Calculated properties

C6 Hf5 O2 W2 in R-3m by r2SCAN meta-GGA → atomic volume 11.9 Å³ per atom
Ge1 O3 Sn1 in R-3 by r2SCAN meta-GGA → atomic volume 16.1 Å³ per atom